With B2GP-PLYP-D3(BJ)//ωB97X-D3(BJ), we obtain for the GeCl2⁻ + NH3⁺ ion-pair channel of gas-phase GeCl2(NH3) under electron impact (remark: not checked against measurements) a thermochemical onset at 0 K of 9.48 eV.
With PBEsol, we obtain for Y3Ge4 (Cmcm) (crystal structure from r²SCAN, cell edges a, b, c in order of increasing length) a G/A (ballistic) across (111) of 0.291 ×10¹⁵ S/m².
Calculations on Be-doped rocksalt AlN with 12.5% cation substitution and charge-compensating vacancies on 4.17% of the nitrogen sites (stress-free, Al42Be6N46 SQS supercell, one configuration) with r2SCAN+rVV10 yield a mean Bader charge on Al atoms of 2.54 e, a mean Bader charge on Be atoms of 1.74 e and a mean Bader charge on N atoms of -2.54 e.
Calculations on gaseous SeCl4 (name: selenium tetrachloride) with ωB97M-V without VV10//ωB97X-D3(BJ) yield a dipole moment of 0.30 D.
Calculations on the gas-phase dissociative ionization e⁻ + Se(NMe2)(OH) → Se(NMe2) + OH⁺ + 2 e⁻ with CCSD(T)//ωB97X-D3(BJ) (remark: not checked against measurements) yield a thermochemical onset at 0 K of 15.57 eV.
Calculations on antipolar o-HfO2 (Pbca) with Si substituted at 6.25% of the cation sites (polar-phase (111) in-plane lattice, ε_∥ = +1%, this phase in its lowest-energy epitaxial orientation, single quasirandom Hf30Si2O64 supercell) with HSE06 on r2SCAN+rVV10 geometries (remark: not checked against measurements) yield an energy relative to the polar orthorhombic Pca2_1 film of 33.5 meV per formula unit.
Calculations on the reaction Ru(tmm)(CO)3 → C7H5O3Ru* + H* (by C-H scission; Ru(tmm)(CO)3 = tricarbonyl(trimethylenemethane)ruthenium) at a full inhibitor layer of ethanol (bound by EtOH → C2H5O* + ½ H2; 5.4 per nm²), less one molecule per cell, on bare Co(0001) (1.47 nm² cell) with rev-vdW-DF2//r2SCAN+rVV10 (remark: not checked against measurements; the inhibitors move aside, over an unknown barrier; the reference layer relaxed to a lower form) yield an energy of the adsorbed products relative to the separated reactants of 0.23 eV.
With a mean-field microkinetic model on rev-vdW-DF2 (worse than guessing on published processes), we obtain for Ru growth on Ru(0001) by thermal ALD with sequential exposures to (p-cymene)(trimethylenemethane)ruthenium and N2O (doses: 10 Pa for 2 s then 100 Pa for 10 s, with 5 s purges, cymene: p-cymene, tmm: trimethylenemethane) (remark: this model missed its lab check; the model has no sink for the precursor's carbon, so any that stays limits growth; self-limited growth) a net growth per cycle (GPC) of Ru at 400 °C of 1.6 atoms/nm².
With rev-vdW-DF2//r2SCAN+rVV10, we obtain for the etch step *Sr + *OH + HCl(g) → *Sr-Cl + H2O(g) (HCl turning OH into H2O, with its Cl going to Sr; once the site has reacted with 1 HCl) on bare tetragonal SrTiO3(001), SrO-ended (1.21 nm² cell) (remark: not checked against measurements; a barrierless path may exist; a higher saddle may lie on the way; the saddle covers only a later part of the step) an activation energy E_a, referenced to the adsorbed state of 0.27 eV, an energy of the TS referenced to the separated reactants of -0.40 eV and an overall energy barrier, desorption included (largest energy rise from any state to any later state) of 0.98 eV.
Calculations on the gas-phase dissociative ionization e⁻ + tBuNHNH2 → (CH3)2CNHNH2 + CH3⁺ + 2 e⁻ (parent molecule: tert-butylhydrazine) with B2GP-PLYP-D3(BJ)//ωB97X-D3(BJ) (remark: this method's mean absolute error is over its lab check's limit) yield a thermochemical onset at 0 K of 13.11 eV.
With r2SCAN, we obtain for near-interfacial V_O defect with one N atom added, a-Al2O3 on a-InGaZn4O7 (distance from interface 2 into the amorphous InGaZn4O7: 0.2 Å) (remark: one site in one model; the glass itself may hold the carrier; the same calculation in HSE06 missed its lab check) a thermodynamic charge-state transition energy (+2/0) measured from the valence band top of amorphous InGaZn4O7 of 0.76 eV.
Calculations on HfCl4 adsorbed on amorphous Si3N4 with surface densities of 4.3 NH2 and 4.3 NH per nm² (cell footprint 1.16 nm²) with transition-state theory on rev-vdW-DF2//r2SCAN+rVV10 (remark: not checked against measurements; one patch of a glass that a learned potential made; the slab has a lower form) yield an activation energy for molecular desorption from the Arrhenius equation at 250 °C of 1.73 eV, a log10 of the rate coefficient for molecular desorption in s⁻¹ at 150 °C of -2.8, a log10 of the rate coefficient for molecular desorption in s⁻¹ at 250 °C of 1.1, a log10 of the rate coefficient for molecular desorption in s⁻¹ at 350 °C of 3.8 and a log10 of the rate coefficient for molecular desorption in s⁻¹ at 450 °C of 5.7.